formula, symmetry, system, method, result
HfFeIn5, P4/mmm, -, r²SCAN, compression modulus 80 GPa
FeV6Sb3O24, R3, -, r²SCAN+U, "n(Fe 3d) per atom summed over filled states 5.5; iron 3d band centre (filled states only, valence band top at zero) -5.40 eV; n(V 3d) per atom summed over filled states 2.9; vanadium 3d band centre (filled states only, valence band top at zero) -3.04 eV; n(Sb 5s) per atom summed over filled states 0.6; antimony 5s band centre (filled states only, valence band top at zero) -7.92 eV"
Ba2GeP2, P21/c, -, r²SCAN+rVV10, Pugh's ductility index (B/G) 1.62; speed of longitudinal sound waves 4.07 km/s; transverse sound velocity 2.37 km/s; average sound velocity 2.63 km/s; Debye temp. 254 K; minimum phonon thermal conductivity 0.51 W/mK
SrLaPt2, P4/mmm, -, r²SCAN, strontium electric field gradient (Vzz) 0.02 ×10²¹ V/m²; lanthanum electric field gradient (Vzz) 3.31 ×10²¹ V/m²; η of the EFG at La 0.00; modulus of the lanthanum nuclear quadrupole coupling e²Qq/h 16.5 MHz; position of the highest-frequency peak in the lanthanum NQR spectrum 3.53 MHz
Ti2Ni3Pt4, C2/m, -, r²SCAN, resistivity–mean free path product along the worst axis 20.4 ×10⁻¹⁶ Ω m²; degree of transport spin polarisation 19 %
Mg2Co3Sn, R-3m, Sn-119 Mossbauer data, r²SCAN, Sn isomer shift relative to CaSnO3 or SnO2 1.58 mm/s; Sn quadrupole splitting 1.41 mm/s; tin electric field gradient (Vzz) -17.0 ×10²¹ V/m²; η of the EFG at Sn 0.00
RbAuUTe3, Cmcm, -, r²SCAN+rVV10, "n(Rb 4p) per atom summed over filled states 6.0; rubidium 4p band centre (filled states only, valence band top at zero) -11.39 eV; n(Au 5d) per atom summed over filled states 9.7; gold 5d band centre (filled states only, valence band top at zero) -4.13 eV; n(U 6d) per atom summed over filled states 2.5; n(U 5f) per atom summed over filled states 3.0"
RbSnIO6, P6322, -, r²SCAN, band gap Eg neglecting spin-orbit coupling (r2SCAN) 3.07 eV
CePaO4, R-3m, -, r²SCAN, largest sphere-integrated spin magnetic moment 0.88 Bohr magnetons
Nb4GaC2N, P-6m2, -, r²SCAN, 4d-projected local density of states at the Fermi level per eV per niobium atom 0.66; 4s-projected local density of states at the Fermi level per eV per gallium atom 0.043; 4p-projected local density of states at the Fermi level per eV per gallium atom 0.30; 2p-projected local density of states at the Fermi level per eV per carbon atom 0.11; 2p-projected local density of states at the Fermi level per eV per nitrogen atom 0.15
Zr2Rh2Sn, P4/mbm, -, r²SCAN, ε1 at 633 nm 6.6; dielectric loss factor ε″ at 633 nm wavelength 22
Sr2Pd2In, Immm, -, r²SCAN, density of states at the Fermi level 0.46 per eV per atom